Compound; Symmetry; Functional; Site-resolved spin magnetic moment of Sc [μB]; Site-resolved spin magnetic moment of Co [μB]
Sc2Co; I4/mcm; RPBE; 0.00; 0.00